Computed values

Calculations on tetragonal FeCuCa<sub>2</sub>O<sub>3</sub>Se (P4/nmm, tetragonal) with hybrid DFT (HSE06) yield a net spin moment of 0.6 μB per atom. With DFT (LDA), we obtain for rhombohedral Ni<sub>3</sub>Pd(11-20) surface (R-3m, rhombohedral) (5.1 Å film) (remark: doubtful: it includes the strain energy of another functional's geometry) a specific surface energy of 2.8 J/m2. Calculations on orthorhombic InRu<sub>3</sub>Sc<sub>2</sub> (Cmmm, orthorhombic) with r²SCAN+D3(BJ)+SOC yield a DOS within ~0.4 eV of E<sub>F</sub> of 0.897 states/eV per atom. With DFT (r2SCAN), we obtain for the (001) surface plane of AgBaBiS₃ (P2₁/m) (thickness t = 8.8 Å) a theoretical E<sub>g</sub> (direct) of 2.137 eV. With r²SCAN+D3(BJ), we obtain for neutral N at an interstitial site (N<sub>i</sub>) in monoclinic Hf<sub>3</sub>ScTe<sub>8</sub> (C2/m, monoclinic) (24-atom cell) a DOS within ~0.4 eV of E<sub>F</sub> of 0.357 states/eV per atom. Calculations on monoclinic Zn<sub>6</sub>Pd<sub>5</sub>(010) surface (C2/m, monoclinic) (12.8 Å film) with HISS yield a DOS within ~0.2 eV of E<sub>F</sub> of 0.234 states/eV per atom. With DFT (PBEsol), we obtain for tetragonal InPt<sub>2</sub>Pr<sub>2</sub>(100) surface (P4/mbm, tetragonal) (7.7 Å film) a specific surface energy of 1.4 J/m2. Calculations on neutral B at an interstitial site (B<sub>i</sub>) in monoclinic Zn<sub>4</sub>Ba<sub>3</sub>Ge<sub>2</sub> (C2/m, monoclinic) (27-atom cell, from the pure elements) with PET-OMAD-S (machine-learned potential) yield a formation energy E<sub>f</sub> of 2.0 eV. Calculations on Cu substituting for Co (site 4 of 7) in Co7Pd2Ni (P3m1) (3.57% Cu) with DFT (PBEsol) yield a lattice constant a of 2.549 angstrom, a c of 20.32 angstrom, a ⟨d⟩ from the doped site to its 12 NNs of 2.544 angstrom and a relative change in volume per atom of 0.200 %. Calculations on monoclinic BiGa<sub>2</sub>In<sub>6</sub>(010) surface (C2/m, monoclinic) (9.4 Å film) with DFT (PBEsol) yield a specific surface energy of 0.5 J/m2. With r²SCAN+SOC, we obtain for cubic TaGe(001) surface (P2<sub>1</sub>3, cubic) (5.1 Å film) (remark: doubtful: it includes the strain energy of another functional's geometry) a specific surface energy of 1.9 J/m2. Calculations on a neutral In antisite on the Bi site (In<sub>Bi</sub>) (site 1 of 2) in hexagonal BiInNi<sub>2</sub> (P-6m2, hexagonal) (36-atom cell) with r²SCAN+SOC yield a DOS within ~0.4 eV of E<sub>F</sub> of 0.614 states/eV per atom. With HSE12s, we obtain for zircon-type CrSmO<sub>4</sub> a largest atomic spin magnetic moment of 4.921 Bohr magnetons. Calculations on anticotunnite Mg<sub>2</sub>Si with DFT (r2SCAN) yield a DOS within ~0.4 eV of E<sub>F</sub> of 0.161 states/eV per atom. With hybrid DFT (HSE06), we obtain for CrB-type TaB a DOS within ~0.4 eV of E<sub>F</sub> of 0.175 states/eV per atom. Calculations on a C atom occupying an O lattice site (C<sub>O</sub>) in tetragonal Ta<sub>2</sub>BaKO<sub>6</sub> (I4/mmm, tetragonal) (1 in 18) with MACE-MPA-0 (machine-learned potential) yield a ΔE<sub>sub</sub> of 5.9 eV. Calculations on a Ge atom occupying a Sb lattice site (Ge<sub>Sb</sub>) in orthorhombic InBaSb (Pnma, orthorhombic) (1 in 8) with optB86b-vdW (remark: doubtful: it includes the strain energy of another functional's geometry) yield a ΔE<sub>sub</sub> of 0.8 eV. Calculations on tetragonal Zn<sub>4</sub>MgSr<sub>2</sub>Si<sub>3</sub> (P-4m2, tetragonal) with DFT (LDA) yield a DOS within ~0.4 eV of E<sub>F</sub> of 0.258 states/eV per atom. Calculations on a neutral Ga-site vacancy (V<sub>Ga</sub>) in orthorhombic GaPd<sub>2</sub>La<sub>5</sub> (Fmmm, orthorhombic) (32-atom cell, from the pure elements) with hybrid DFT (HSE06) (remark: doubtful: it includes the strain energy of another functional's geometry) yield a formation energy E<sub>f</sub> of 2.1 eV. With WC, we obtain for rhombohedral Sc<sub>2</sub>SeS(11-20) surface (R3m, rhombohedral) (9.1 Å film) a work function φ of 3.3 eV. With DFT (r2SCAN), we obtain for rhombohedral Ti<sub>3</sub>ZrHfN<sub>5</sub> (R3m, rhombohedral) a DOS within ~0.4 eV of E<sub>F</sub> of 0.380 states/eV per atom. Calculations on a P atom occupying a Se lattice site (P<sub>Se</sub>) (next to 1 Mg and 3 Zn) in monoclinic Zn<sub>2</sub>Mg<sub>2</sub>Se<sub>3</sub>Te (Cm, monoclinic) (1 in 12) with DFT (PBEsol) (remark: doubtful: it relaxed to a cell whose proportions differ from the given one's by over 8%) yield a theoretical largest energy gap near the Fermi level of 1.482 eV and a theoretical highest occupied to lowest unoccupied eigenvalue gap of 0.000 eV. With DFT (r2SCAN), we obtain for rhombohedral Pt<sub>2</sub>Te<sub>3</sub> (R-3c, rhombohedral) a lattice constant a of 6.916 angstrom and a c of 18.16 angstrom. With WC, we obtain for monoclinic Zr<sub>8</sub>N<sub>3</sub>O<sub>2</sub>(100) surface (C2/m, monoclinic) (15.6 Å film) (remark: doubtful: it includes the strain energy of another functional's geometry) a specific surface energy of 2.0 J/m2. Calculations on a neutral Si-on-Ge antisite in Nb2Ni2GeSi (P4mm) (24-atom cell, from the pure elements) with DFT (r2SCAN) yield a formation energy E<sub>f</sub> of -0.7 eV. Calculations on a Bi atom occupying a Si lattice site (Bi<sub>Si</sub>) in tetragonal Ag<sub>2</sub>MgSiS<sub>4</sub> (I-42m, tetragonal) (1 in 4) with DFT (r2SCAN) yield a lattice constant a of 5.519 angstrom, a c of 11.80 angstrom, a ⟨d⟩ from the doped site to its 4 NNs of 2.590 angstrom and a relative change in volume per atom of 3.627 %. Calculations on a Se atom occupying an As lattice site (Se<sub>As</sub>) (site 2 of 3) in rhombohedral In<sub>8</sub>As<sub>7</sub>Sb (R3, rhombohedral) (1 in 14) with DFT (PBEsol) yield a ΔE<sub>sub</sub> of -0.3 eV. With r²SCAN+rVV10, we obtain for a neutral Mo-on-Se antisite (site 7 of 8) in Ta2WMoSe8 (P1) (24-atom cell) an average nearest-neighbor outward relaxation at the defect site of -0.125 angstrom and a maximum atomic displacement in the host lattice of 0.142 angstrom. Calculations on monoclinic HgTlLiTe<sub>2</sub> (C2/m, monoclinic) with hybrid DFT (HSE06) yield a formation energy from the elements of -0.5 eV atom⁻¹. Calculations on a nanosheet of rhombohedral TiSTe (R-3m, rhombohedral) (3 layers) with rVV10 (remark: doubtful) yield a work function φ of 4.8 eV. Calculations on monoclinic Cu<sub>3</sub>La<sub>3</sub>Mg<sub>3</sub>As<sub>2</sub>P<sub>4</sub> (Cm, monoclinic) with DFT (r2SCAN) yield a mean atomic volume of 21 Å3/atom. With hybrid DFT (HSE06), we obtain for a neutral Yb vacancy (site 3 of 3) in Yb5Ag3 (Fmmm) (32-atom cell) a DOS within ~0.4 eV of E<sub>F</sub> of 0.517 states/eV per atom.